{"formula": "amorphous SiO2 with 2.1 OSiMe3 and 2.1 OH per nm²", "case": "surface C atom (bonded to 3 H, and to C of the adsorbate; 0.1 Å above the adsorbate-free surface's top heavy atom) beside reacted CF3COOH (turned into C3H4F3O2 (with CH3 from the slab, on Si)), coverage 0.69 per nm²", "xc": "r2SCAN ΔSCF on r2SCAN+rVV10 geometries", "remark": "its lab check passed, but had no case like this; one small patch, and a learned potential made the glass; the surface is metastable, as it has a lower form; other products may be lower", "EB(C 1s) (adsorbate-free surface E_vac = 0, calibrated to one experimental line) [eV]": 289.93}